Computed values

r2SCAN predicts that the K2LiGaAs2(110) surface (space group Cmce) (9.6 Å film) has a surface energy σ of 0.44 J m-2.

r2SCAN gives Cu10In5B5As2S18 (space group P1) (close pair) a cell length a of 9.759 Å, a b lattice parameter of 9.785 Å, a unit-cell parameter c of 9.813 Å and a shortest As–As distance of 3.190 Å.

r2SCAN predicts that the MgPbSnSe3(11-20) surface (space group P3m1) (6.2 Å film) has a surface energy σ of 0.47 J m-2.

MACE-MPA-0 (machine-learned potential) predicts that Sc4ZnC2Bi (space group P-6m2) has a compression modulus of 74 GPa.

PBEsol gives a (110)-cut slab of Au8Sb (about 13 Å thick) a cell length a of 4.086 Å, a b lattice parameter of 12.52 Å, a mean nearest-neighbor separation of 2.860 Å and a vertical distance between the top and bottom atoms of 10.48 Å.

HSE06 predicts that Fe5Co (space group P2/m) has a calculated VBM–CBM gap of 0.00 eV.

N12 gives an atomically thin sheet of AlB2N3 (space group P63/mcm) (5 layers) an ionization potential (IP) of 5.06 eV.

PBEsol gives the (001) surface of Mg8Ga (space group I4/mmm) (4.4 Å film) an average DOS within approximately ±0.2 eV of the Fermi level of 0.726 states/eV per atom.

PET-OMAD-S (machine-learned potential) predicts that a neutral platinum antisite on the zinc site in PtPd9Zn2 (space group P4/mmm) (48-atom cell, from the pure elements) has a formation energy E_f of 1.06 eV.

r2SCAN+D3(BJ) predicts that Zr2NbSe6 (space group C2/m) has a volume per atom of 24.8 A^3/atom.

LDA predicts that the (11-20) surface of Ti (space group R-3m) (5.8 Å film) has an average DOS within approximately ±0.2 eV of the Fermi level of 1.380 states/eV per atom.

rev-vdW-DF2 predicts that the CaTaN2(10-10) surface (space group R-3m) (5.4 Å film) has an average DOS within approximately ±0.2 eV of the Fermi level of 0.354 states/eV per atom.